Simulation summary

When solid In(C9H11F6N2O)(Me)2 (C9H11F6N2O has SMILES CN(C)CCN=C(C=C([O-])C(F)(F)F)C(F)(F)F) (molecular crystal, P21/c, Z = 4 (primitive cell), ordered model of the disordered structure) is calculated with rev-vdW-DF2, the minimum intermolecular In–C distance is 3.74 angstrom.